## Cs4ZnCdSb2H2 (Pm), -0.5% uniaxial strain along [001]
PBEsol0 results
calculated band gap: 2.54 eV

## C52H46O4 (P-1)
rev-vdW-DF2 results
calculated band gap: 1.83 eV

## ZrTaCoNi3 (Cm), Cm ordering, 42% unlike pairs
PBEsol results
calculated band gap: 0.00 eV

## Cu3Ta13 (Amm2), keeping the Cu3Mo13 lattice
HSE06 results
calculated band gap: 0.00 eV

## Ag2MgSiO4 (I-4)
DD-RSH-CAM results
calculated band gap: 3.75 eV

## wurtzite ZnSe (P63mc), -0.75% uniaxial strain along [1-100]
HISS results
calculated band gap: 2.89 eV
lab value: unstrained ZnSe (wurtzite, P63mc): band gap 2.8 eV (0 K, direct)

## β-cristobalite SiO2 (I-42d)
HSE06 results
calculated band gap: 7.59 eV
lab value: SiO2 (amorphous, fused silica): band gap 8.9 eV

## La2RhPt3Sn4 (P-4m2), P = 2 GPa
v2-sregTM results
calculated band gap: 0.00 eV

## K4SnPb3Br12 (I4/m)
HSE06 results
calculated band gap: 2.24 eV

## VCoNiSi3 (R3m), +1.5% uniaxial strain along [1-100]
HSE06 results
calculated band gap: 0.26 eV

## C12H11Cl3CoN6 (P-1)
HSE06+D3(BJ) results
calculated band gap: 3.71 eV

## PdSiTe (Pca21), +3% equibiaxial strain in (100), other strain components zero
TM results
calculated band gap: 0.00 eV

## Cu3Ga2Sn (Amm2)
PBEsol results
calculated band gap: 0.00 eV

## Zr3IrCoNiAl3 (P-6), +3.6% (0001) biaxial strain
HSE06 results
calculated band gap: 0.00 eV

## RbCsAg2Te2 (P-3m1)
B3PW91 results
calculated band gap: 1.69 eV

## CsErCdTe3 (Cmcm)
PBEsol results
calculated band gap: 0.00 eV